At the r²SCAN+rVV10 level, the reaction O-[C3H9Si]* + HfCl4 → O-HfCl3* + [C3H9Si]Cl at a full inhibitor layer of (dimethylamino)trimethylsilane (bound by SiMe3(NMe2) + H* → SiC3H9* + C2H7N; 3.1 per nm²) on hydroxylated monoclinic HfO2(-111) surface with 2.3 terminal and 2.3 bridging OH groups per nm² (1.31 nm² cell) (remark: not checked against measurements; a higher saddle may lie on the way) shows a TS energy relative to separated reactants of 2.02 eV and a surface reaction barrier starting from the adsorbed state of 2.36 eV.

According to r²SCAN+rVV10, the reaction [C4H9S]* + TiI4 → I* + [C4H9S]TiI3 at a full inhibitor layer of butanethiol (bound by BuSH → C4H9S* + ½ H2; 5.7 per nm²) on clean (0001) surface of ruthenium (1.57 nm² cell) (remark: not checked against measurements) has an energy of the adsorbed products relative to the separated reactants of 0.22 eV and a reaction energy from the separated reactants to the separated products of 0.72 eV.

According to transition-state theory on optB88-vdW//r²SCAN+rVV10, the reaction Hf(OiPr)4 → C12H27HfO4* + H* (by C-H scission; Hf(OiPr)4 = tetraisopropoxohafnium) on clean (111) surface of platinum (1.67 nm² cell, gas at 10 Pa) (remark: r2SCAN+rVV10 missed its lab check on sticking probabilities; its electronic state is in doubt) has an Arrhenius activation energy referenced to the adsorbed state at 250 °C of 0.29 eV, a log10[k(250 °C)/s⁻¹] for the adsorbed precursor state reacting of 11.2, a decadic logarithm of the reverse reaction rate constant, k in s⁻¹, at 250 °C of 7.0 and a base-10 logarithm of the reactive sticking coefficient, 250 °C of 0.0.

According to transition-state theory on optB88-vdW//r²SCAN+rVV10, tetrakis(ethylmethylamido)hafnium adsorbed on dimerized Si(100)-(2×1) slab bearing one OH per dimer along one side of the row and one H per dimer along the other (1.18 nm² cell, gas at 10 Pa) (remark: not checked against measurements; crowded by its periodic images) has a log₁₀ of the equilibrium fractional surface coverage of the undissociated molecule at 250 °C, reactions excluded of -4.4.

At the optB88-vdW//r²SCAN+rVV10 level, H2O adsorbed on a full inhibitor layer of diethyl sulfide (bound by Et2S → C2H5S* + C2H5*; 2.7 per nm²) on clean (110) surface of tungsten (1.48 nm² cell) (remark: r2SCAN+rVV10 missed its lab check on layers' densities and losses; the reference surface relaxed to a lower form) shows an adsorption energy for molecular (undissociated) adsorption, negative if favourable of -0.34 eV.

At the RPBE//r²SCAN+rVV10 level, the reaction Ru(tmm)(CO)3 → C7H5O3Ru* + H* (by C-H scission; Ru(tmm)(CO)3 = tricarbonyl(trimethylenemethane)ruthenium) on bare TiC(100) (1.21 nm² cell) (remark: r2SCAN+rVV10 missed its lab check on barriers) shows a TS energy relative to separated reactants of 2.45 eV.

At the r²SCAN+rVV10 level, an inhibitor layer of dichlorodimethylsilane (bound by SiMe2Cl2 → SiC2H6Cl* + Cl*) on clean (111) surface of copper (1.48 nm² cell, 0.7 molecules per nm²) (remark: this layer may not form) shows an electron work function of 4.68 eV.

At the rev-vdW-DF2//r²SCAN+rVV10 level, HfCl4 adsorbed on a full inhibitor layer of butylphosphonic acid (bound by BuPO3H2 + OH* → PC4H10O3* + H2O; 1.4 per nm²), less one molecule per cell, on W native oxide, modeled as a-WO3 with 4.1 OH/nm² (1.46 nm² cell) (remark: not checked against measurements; one patch of a glass that a learned potential made) shows an adsorption energy for molecular (undissociated) adsorption, negative if favourable of -0.92 eV.

According to transition-state theory on rev-vdW-DF2//r²SCAN+rVV10, the reaction EtI → C2H4I* + H* (by C-H scission, with the H going to the surface's N; EtI = iodoethane) on bare (100) face of TiN (1.16 nm² cell, gas at 10 Pa) (remark: this method missed its lab check on sticking probabilities; a lower path may exist; with estimated vibrations) has a log10[k(250 °C)/s⁻¹] for the adsorbed precursor state reacting of 2.7.

According to rev-vdW-DF2//r²SCAN+rVV10, the reaction N-H* + Ru(EtCp)2 → N-Ru(EtCp)* + EtCpH (Ru(EtCp)2 = bis(ethylcyclopentadienyl)ruthenium) on a-Si3N4 surface at coverages of 4.3 nm⁻² for F and 4.3 nm⁻² for NH (1.16 nm² cell) (remark: r2SCAN+rVV10 missed its lab check on barriers; its edge-sharing tetrahedra may be unusually reactive; one patch of a glass that a learned potential made; the slab has a lower form) has a TS energy relative to separated reactants of 1.70 eV.

At the transition-state theory on rev-vdW-DF2//r²SCAN+rVV10 level, bis(acetylacetonato)dioxomolybdenum adsorbed on a full inhibitor layer of (dimethylamino)trimethylsilane (bound by SiMe3(NMe2) + H* → SiC3H9* + C2H7N; 2.7 per nm²), less one molecule per cell, on a-Al2O3 slab with 7.2 surface OH per nm² (1.11 nm² cell, gas at 10 Pa) (remark: not checked against measurements; crowded by its periodic images; one patch of a glass that a learned potential made; the slab has a lower form; with estimated vibrations) shows a log₁₀ of the equilibrium fractional surface coverage of the undissociated molecule at 250 °C, reactions excluded of -4.4.

According to transition-state theory on r²SCAN+rVV10, the reaction Ru(tmm)(CO)3 → Ru(tmm)(CO)2* + CO (Ru(tmm)(CO)3 = tricarbonyl(trimethylenemethane)ruthenium) at a full inhibitor layer of (dimethylamino)trimethylsilane (bound by SiMe3(NMe2) + H* → SiC3H9* + C2H7N; 2.8 per nm²) on hydroxylated w-ZnO(0001) with 5.6 bridging OH nm⁻² (1.44 nm² cell, gas at 10 Pa) (remark: not checked against measurements; a structure isn't fully relaxed; from a constrained structure, not a true saddle; the polar slab has an unscreened field; with estimated vibrations) has a log10 of the attempt frequency for reaction from the adsorbed state in s⁻¹ at 250 °C of 12.5 and a log10[k(250 °C)/s⁻¹] for the adsorbed precursor state reacting of -18.8.

At the optB88-vdW//r²SCAN+rVV10 level, the reaction C5H13O2Si* + H2 → C5H14O2Si + H* at a full inhibitor layer of trimethoxy(propyl)silane (bound by Si(nPr)(OMe)3 → SiC5H13O2* + CH2O* + ½ H2; 2.0 per nm²) on bare Mo(110) (1.54 nm² cell) (remark: r2SCAN+rVV10 missed its lab check on layers' densities and losses) shows an energy of the adsorbed products relative to the separated reactants of -0.34 eV, a reaction energy from the separated reactants to the separated products of 1.25 eV and an energy of desorption of the volatile product of 1.59 eV.

According to transition-state theory on rev-vdW-DF2//r²SCAN+rVV10, the reaction Hf(NMe2)4 → C8H23HfN4* + H* (by C-H scission; Hf(NMe2)4 = tetrakis(dimethylamido)hafnium) at a full inhibitor layer of butanethiol (bound by BuSH → C4H9S* + H*; 4.4 per nm²) on adsorbate-free (010) face of NiSi (Miller indices referred to the Pnma cell with b shortest) (1.13 nm² cell, gas at 10 Pa) (remark: not checked against measurements; the slab has a lower form; with estimated vibrations) has a base-10 logarithm of the reactive sticking coefficient, 250 °C of -32.1.

At the rev-vdW-DF2//r²SCAN+rVV10 level, the reaction Ru(EtCp)2 → Ru(EtCp)* + EtCp* (Ru(EtCp)2 = bis(ethylcyclopentadienyl)ruthenium) at a full inhibitor layer of trimethoxy(propyl)silane (bound by Si(nPr)(OMe)3 → SiC6H15O3* + ½ H2; 1.4 per nm²) on clean (0001) surface of cobalt (1.47 nm² cell) (remark: not checked against measurements) shows an energy of the adsorbed products relative to the separated reactants of -0.25 eV.

According to transition-state theory on HSE06-D3(BJ)//r²SCAN+rVV10, the reaction Ru(tmm)(CO)3 → Ru(tmm)(CO)2* + CO (Ru(tmm)(CO)3 = tricarbonyl(trimethylenemethane)ruthenium) at a full inhibitor layer of octylphosphonic acid (bound by OctPO3H2 + OH* → PC8H18O3* + H2O; 4.1 per nm²) on a-SiO2 slab with 4.1 surface OH per nm² (1.45 nm² cell, gas at 10 Pa) (remark: not checked against measurements; from a constrained structure, not a true saddle; one patch of a glass that a learned potential made; the slab has a lower form; with estimated vibrations) has a log10[k(250 °C)/s⁻¹] for the adsorbed precursor state reacting of -50.6.